Simulation summary

Formula  Space group  Case  Theory  Result
IrCuAl2  Cmme  +1.2% biaxial strain in the (010) plane  DFT (PBE)  calculated band gap 0.00 eV
Ni3Cu3Sn2 intermetallic  Pm  (001) in-plane biaxial strain of +1.5%  DFT (PBE)  volume 13.9 Å³ per atom